First-principles data

Formula & Symmetry & Case & Functional & Result \\
\hline
orthorhombic HfNb₂B₄ & No. 71 & Oᵢ (q = 0) center, supercell of 35 atoms & DFT (r2SCAN) & density of electronic states g(E) within roughly 0.4 eV on either side of the Fermi level 0.184 states/eV per atom \\
monoclinic Ca₂PtGe₂ & No. 12 & V(Pt) (q = 0) center, supercell of 30 atoms & optB88-vdW & density of electronic states g(E) within roughly 0.4 eV on either side of the Fermi level 0.442 states/eV per atom \\
IrRh6Zn & P4/mmm & - & MS2 & density of electronic states g(E) within roughly 0.4 eV on either side of the Fermi level 0.917 states/eV per atom \\
tetragonal WPt₆Ni & No. 123 & Hᵢ (q = 0) center, supercell of 32 atoms & r²SCAN+rVV10 & density of electronic states g(E) within roughly 0.4 eV on either side of the Fermi level 0.738 states/eV per atom; spin polarization P close to the Fermi level -27.79 %; net μ_spin per cell 5.293 Bohr magnetons; largest atomic spin magnetic moment 0.981 Bohr magnetons \\
tetragonal MnFePd₃Ni₃ & No. 99 & Zn(Mn) center, 1 out of 4 & DFT (r2SCAN) & density of electronic states g(E) within roughly 0.4 eV on either side of the Fermi level 0.569 states/eV per atom; spin polarization P close to the Fermi level -46.35 %; net μ_spin per cell 35.97 Bohr magnetons; largest atomic spin magnetic moment 3.938 Bohr magnetons \\
rhombohedral Hf₂Ti₃Rh & No. 166 & - & DFT (PBEsol) & density of electronic states g(E) within roughly 0.4 eV on either side of the Fermi level 1.216 states/eV per atom \\
hexagonal Ti₄AuAsN₂ & No. 187 & P(As) center, 1 out of 4 & hybrid DFT (HSE06) & density of electronic states g(E) within roughly 0.4 eV on either side of the Fermi level 0.322 states/eV per atom \\
tetragonal MnPdP & No. 129 & V(Pd) (q = 0) center, supercell of 24 atoms & rVV10 & density of electronic states g(E) within roughly 0.4 eV on either side of the Fermi level 0.549 states/eV per atom; spin polarization P close to the Fermi level -33.15 %; net μ_spin per cell 15.03 Bohr magnetons; largest atomic spin magnetic moment 1.956 Bohr magnetons \\